compound, space group, functional, remark, result
perovskite LaErO3, -, HSE06, 4f levels left out, computed bandgap energy 6.4 eV
Ta3GaC2, "P6_3/mmc, No. 194", r2SCAN, -, formation enthalpy -0.6 eV atom⁻¹
(2 0 1) L10 CoNi surface, "P4/mmm, No. 123", r2SCAN, -, E_surf 2.5 J/m2
CeY4S7, Cm, r2SCAN, -, mean atomic volume 24 Å³/atom